Ba2NiAlN3 [Pmc21] by r2SCAN → maximum atomic magnetic moment μ_max 1.01 μ_B, magnetisation μ0M 0.00 T, energy advantage of parallel spin alignment over the best alternative arrangement -61 meV per magnetic atom